GaNb4Se2Te6 [Imm2]
functional: r2SCAN+rVV10
μ_0M_s: 0.034 T

GePSc4Te2 [P2/m]
functional: r²SCAN
ΔH_f: -1.39 eV per atom